Computed values

* Ca2LaAl9 (space group R-3m), Sr substituting for La, 1 in 4: r2SCAN+SOC density of states within about 0.4 eV of the Fermi level 0.412 states/eV per atom
* Fe11Si5 (space group Pm-3m, cubic), Mn_Fe (next to 3 Fe and 5 Si), 1 out of 22: GGA-PBEsol density of states within about 0.4 eV of the Fermi level 0.768 states/eV per atom, spin polarisation near the Fermi level 38.61 %, net spin moment of the cell 23.06 μB, largest spin moment on one atom 2.567 μB
* CrSb3SeS7 (space group R3m, rhombohedral): mBEEF density of states within about 0.4 eV of the Fermi level 0.294 states/eV per atom, spin polarisation near the Fermi level -7.92 %, largest spin moment on one atom 2.807 μB
* B7N5P2 (space group R3m, rhombohedral), Si_P (site 2 of 2), Si doping level: 25%: r2SCAN meta-GGA (remark: doubtful: the k-mesh, or the interpolation on it, may be too coarse) density of states within about 0.4 eV of the Fermi level 0.069 states/eV per atom